monoclinic YSc4AlN6 [P2/m] by r²SCAN => average Al-site bond length (6 nearest neighbors) 2.206 Å
In2Ga4Te5Se [Cm], -3% biaxial strain in the (010) plane by HSE06+D3 => calculated band gap 1.4 eV
monoclinic SbNO [Cc] by AM05 (remark: doubtful: it relaxed to a cell whose proportions differ from the given one's by over 8%) => harmonic average of the effective mass of holes over crystal directions 2.334 m_0, Hill-averaged shear modulus GH 9.53 GPa, E_VRH 24.88 GPa, Poisson's ratio νH in the Hill approximation 0.305, longitudinal sound velocity vl (polycrystalline) 2.839 km/s
Pb2IrO4 [I4/mmm] by MACE-MPA-0 (machine-learned potential) (remark: without LO-TO splitting) => highest-frequency Γ mode without LO–TO splitting 609 cm^-1
Ti4W5 [P-3m1], -2% biaxial strain in the (10-10) plane by r²SCAN => volume per atom 16 Å3/atom
tetragonal TiAg2Al [P4/mmm] by EAM (force field) (remark: doubtful: it relaxed to a cell whose proportions differ from the given one's by over 8%) => B0 102 GPa
orthorhombic Sc5BiTe4 [Immm] by PBEsol => formation energy from the elements -1.1 eV per atom
Pd8Cu3 [C2/m] by SevenNet-0 (machine-learned potential) => volume per atom 15 Å3/atom